Calculated properties

We ran DFT (PBEsol) on liberite (lithium beryllium silicate) (+2.25% [010] uniaxial strain, lateral dimensions fixed) and found that its nearest-neighbor distance averaged over all atoms is 1.723 angstrom, its shortest O–neighbor distance in the first coordination shell is 1.642 angstrom and its distance from O to its farthest first-shell neighbor is 1.678 angstrom.